DFT results

According to harmonic transition-state theory on r²SCAN+rVV10//rev-vdW-DF2, breakdown of SiH3OH already adsorbed on molybdenum (321) into SiH3* and OH* (remark: the same calculation in rev-vdW-DF2 missed its lab check on barriers; it probably has a faster way to split) has a log10 of the forward rate constant in s⁻¹ (200 °C) of 9.6, a log10 of the forward rate constant in s⁻¹ (300 °C) of 10.1, a log10 of the forward rate constant in s⁻¹ (400 °C) of 10.6, a log10 of the backward rate constant in s⁻¹ (300 °C, per site at unit coverages) of -2.1 and a log10 of the reaction probability per collision from the gas (300 °C) of 0.0.
At the harmonic transition-state theory on RPBE//rev-vdW-DF2 level, the elementary step Ta(NH2)Cl* → Ta(NH)Cl* + H* on the N-terminated (10-11) surface of ε-phase TaN shows a log10 of the forward rate constant in s⁻¹ (200 °C) of 4.5, a log10 of the forward rate constant in s⁻¹ (300 °C) of 6.0, a log10 of the forward rate constant in s⁻¹ (400 °C) of 7.1 and a log10 of the backward rate constant in s⁻¹ (300 °C, per site at unit coverages) of -3.4.